DFT results

Task: estimate the r2SCAN+rVV10 result for the reaction SiHSiH3(g) + H* → SiH2(SiH3)* (insertion in a surface bond) at a surface Sn atom next to Ge on H-terminated Ge(001)-(2×1) (in-plane supercell area 2.56 nm²).
Answer: length of the new Si-Sn bond in the product 2.57 Å and length of the new Si-H bond in the product 1.49 Å